AbC CbA antiparallel heterostructure with MgBr2 as the upper layer and ZrSe2 as the lower layer, sites lettered from the bottom, anions in capitals, strained to a common lattice | r2SCAN+rVV10 (remark: not checked against measurements) | energy relative to AbC AcB stacking 62.13 meV per unit cell | interlayer spacing between the facing atomic planes 3.820 Å | electrostatic potential step (vacuum above minus below) 98.7 mV
HfSe2-supported ZrSSe layer (Se-Zr-S upward) in AbC BaC registry, sites lettered from the bottom, anions in capitals, strained to a common lattice | r2SCAN+rVV10 (remark: not checked against measurements) | energy relative to AbC AcB stacking -0.40 meV per unit cell | interlayer spacing between the facing atomic planes 3.181 Å | electrostatic potential step (vacuum above minus below) -22.2 mV | interlayer shear mode of rigid layers 13.6 cm-1 | interlayer breathing mode of rigid layers 30.3 cm-1 | electron transfer from the lower layer to the upper 2.42 ×10¹² cm⁻²